DFT results

PBE0-D3(BJ)//ωB97X-D3(BJ) run on the gas-phase ion-pair formation e⁻ + RuH2(PF3)2 → RuH(PF3)2⁺ + H⁻ + e⁻ (remark: not checked against measurements) finished: thermochemical threshold at 0 K = 9.41 eV
B2GP-PLYP-D3(BJ)//ωB97X-D3(BJ) run on gas-phase ion-pair formation e⁻ + Si(OH)(OtBu)3 → Si(OtBu)3⁺ + OH⁻ + e⁻ (remark: not checked against measurements) finished: thermochemical threshold at 0 K = 9.37 eV
PBE0-D3(BJ)//ωB97X-D3(BJ) run on dissociative ionization of gas-phase HfBr3 by electron impact to give HfBr2⁺ + Br + 2e⁻ (remark: not checked against measurements) finished: thermochemical threshold at 0 K = 11.85 eV
PBE0-D3(BJ)//ωB97X-D3(BJ) run on gas-phase dissociative attachment (e + Mo(PF3)4 → PF3⁻ + Mo(PF3)3) (remark: not checked against measurements) finished: thermochemical threshold at 0 K = 1.79 eV
CCSD(T)//ωB97X-D3(BJ) run on gas-phase dissociative ionization e⁻ + Te(iPr)F → TeF⁺ + iPr + 2 e⁻ (remark: not checked against measurements) finished: thermochemical threshold at 0 K = 11.30 eV
r²SCAN-D4//ωB97X-D3(BJ) run on gas-phase dissociative electron attachment e⁻ + MoCpMe → MoMe + Cp⁻ (remark: not checked against measurements) finished: thermochemical threshold at 0 K = 1.29 eV
CCSD(T)//ωB97X-D3(BJ) run on gas-phase dissociative ionization e⁻ + SiHMe → SiH⁺ + CH3 + 2 e⁻ (remark: not checked against measurements) finished: thermochemical threshold at 0 K = 11.02 eV
r²SCAN-D4//ωB97X-D3(BJ) run on the gas-phase dissociative ionization e⁻ + O3 → O2⁺ + O + 2 e⁻, parent molecule: ozone finished: thermochemical threshold at 0 K = 13.34 eV
B2GP-PLYP-D3(BJ)//ωB97X-D3(BJ) run on the gas-phase dissociative ionization e⁻ + GaMe3(C2H4) → GaMe3⁺ + C2H4 + 2 e⁻ (remark: not checked against measurements) finished: thermochemical threshold at 0 K = 8.75 eV
r²SCAN-D4//ωB97X-D3(BJ) run on the gas-phase dissociative ionization e⁻ + MoBr(CO)3 → Mo(CO)3 + Br⁺ + 2 e⁻ (remark: not checked against measurements) finished: thermochemical threshold at 0 K = 14.93 eV
PBE0-D3(BJ)//ωB97X-D3(BJ) run on appearance of Cl⁺ from gaseous MoCl3(NH2) under electron impact (co-products: MoCl2(NH2) + 2 e⁻) (remark: not checked against measurements) finished: thermochemical threshold at 0 K = 16.35 eV
B2GP-PLYP-D3(BJ)//ωB97X-D3(BJ) run on the gas-phase dissociative electron attachment e⁻ + dmp → (CH3)2NCH2CH2CH⁻ + H, parent molecule: 3-dimethylaminopropyl radical (remark: not checked against measurements) finished: thermochemical threshold at 0 K = 4.00 eV
PBE0-D3(BJ)//ωB97X-D3(BJ) run on ion-pair production in the gas phase (e + SeOF2 → SeF2⁺ + O⁻ + e) (remark: not checked against measurements) finished: thermochemical threshold at 0 K = 12.87 eV
r²SCAN-D4//ωB97X-D3(BJ) run on the gas-phase dissociative ionization e⁻ + CuF(dmap) → CuF⁺ + dmap + 2 e⁻, dmap: 1-dimethylamino-2-propoxo (remark: not checked against measurements) finished: thermochemical threshold at 0 K = 13.87 eV
r²SCAN-D4//ωB97X-D3(BJ) run on the gas-phase dissociative ionization e⁻ + Co(NH2)2 → Co(NH2)⁺ + NH2 + 2 e⁻ (remark: not checked against measurements) finished: thermochemical threshold at 0 K = 10.71 eV
CCSD(T)//ωB97X-D3(BJ) run on H⁻ production by DEA to gas-phase CHFCl2 with CFCl2 as the neutral fragment (remark: not checked against measurements) finished: thermochemical threshold at 0 K = 3.43 eV
B2GP-PLYP-D3(BJ)//ωB97X-D3(BJ) run on gas-phase ion-pair formation e⁻ + InMe(OEt) → InMe⁺ + OEt⁻ + e⁻ (remark: not checked against measurements) finished: thermochemical threshold at 0 K = 7.56 eV
ωB97M-V//ωB97X-D3(BJ) run on reaction BCl2(NH3)(g) + e⁻ → BCl2⁻(g) + NH3(g) (remark: not checked against measurements) finished: thermochemical threshold at 0 K = -0.36 eV
PBE0-D3(BJ)//ωB97X-D3(BJ) run on gas-phase dissociative electron attachment e⁻ + SiF(OMe)3 → SiF(OMe)2 + OCH3⁻ (remark: not checked against measurements) finished: thermochemical threshold at 0 K = 3.65 eV
CCSD(T)//ωB97X-D3(BJ) run on dissociative ionization of gas-phase SiHClBrI by electron impact to give SiHBrI⁺ + Cl + 2e⁻ (remark: not checked against measurements) finished: thermochemical threshold at 0 K = 11.99 eV
B2GP-PLYP-D3(BJ)//ωB97X-D3(BJ) run on the gas-phase dissociative electron attachment e⁻ + HfI(NMe2)2 → HfI(NMe2)⁻ + NMe2 (remark: not checked against measurements) finished: thermochemical threshold at 0 K = 3.26 eV
B2GP-PLYP-D3(BJ)//ωB97X-D3(BJ) run on the gas-phase dissociative ionization e⁻ + HiPr-amd → CH3CHNHC(CH3)NCH(CH3)2⁺ + CH3 + 2 e⁻, parent molecule: N,N'-diisopropylacetamidine (remark: this method's mean absolute error is over its lab check's limit) finished: thermochemical threshold at 0 K = 8.86 eV
PBE0-D3(BJ)//ωB97X-D3(BJ) run on ion-pair production in the gas phase (e + MoO(NH2) → Mo(NH2)⁺ + O⁻ + e) (remark: not checked against measurements) finished: thermochemical threshold at 0 K = 11.72 eV
B2GP-PLYP-D3(BJ)//ωB97X-D3(BJ) run on gas-phase dissociative electron attachment e⁻ + Pd(allyl)(NH2) → Pd(NH2)⁻ + allyl (remark: not checked against measurements) finished: thermochemical threshold at 0 K = 1.67 eV